Calculated properties

Fe<sub>2</sub>SBr<sub>2</sub> (No. 12) by r2SCAN+rVV10 -> volume 22.0 A^3/atom